Q: What does r²SCAN+SOC give for RhNi7Co4 (space group P-1)?
A: The orbital moment μ_L of Rh for spins parallel to [0.79 1 −0.71] is 0.055 Bohr magnetons and the orbital moment μ_L of Rh for spins parallel to [−0.71 1 0.86] is 0.054 Bohr magnetons.

Q: What does r²SCAN+SOC give for Mn9NbHf2 (space group R-3m)?
A: The Hf orbital moment for magnetization along the a axis is -0.022 Bohr magnetons and the orbital moment μ_L of Hf for spins parallel to [0.50 1 −0.10] is -0.026 Bohr magnetons.

Q: What does r²SCAN+SOC give for CoMnB2 (space group Pmc2_1)?
A: The m_orb(Mn) for M ∥ b is 0.011 Bohr magnetons and the Mn orbital moment for magnetization along the a axis is 0.015 Bohr magnetons.

Q: What does r²SCAN+SOC give for K2FeP2O8 (space group P-3)?
A: The orbital moment μ_L of Fe for spins parallel to [0.27 1 −0.50] is 0.004 Bohr magnetons and the orbital moment μ_L of Fe for spins parallel to [1 0.74 0.26] is 0.011 Bohr magnetons.

Q: What does r²SCAN+SOC give for GdRbTe4 (space group P4/nbm)?
A: The orbital magnetic moment of tellurium with spins along [110] is 0.001 Bohr magnetons and the orbital magnetic moment of tellurium with spins along [1 −1 0] is 0.004 Bohr magnetons.

Task: estimate the r²SCAN+SOC result for Mn3MoSc2 (space group C2/m).
Answer: orbital moment μ_L of Sc for spins parallel to [1 0 −0.04] -0.002 Bohr magnetons, orbital moment μ_L of Mo for spins parallel to [1 0 −0.04] 0.009 Bohr magnetons, orbital moment μ_L of Sc for spins parallel to [0.33 0 1] -0.001 Bohr magnetons and orbital moment μ_L of Mo for spins parallel to [0.33 0 1] 0.005 Bohr magnetons

Task: estimate the r²SCAN+SOC result for Ir3CrNa4S8 (space group R-3m).
Answer: orbital moment μ_L of Cr for spins parallel to [−0.42 −0.85 1] -0.022 Bohr magnetons, orbital moment μ_L of Ir for spins parallel to [−0.42 −0.85 1] 0.016 Bohr magnetons and Cr orbital moment for magnetization along the a axis -0.014 Bohr magnetons

Q: What does r²SCAN+SOC give for VSr2BaF8 (space group P2/m)?
A: The orbital moment μ_L of V for spins parallel to [1 0 −0.42] is -0.033 Bohr magnetons.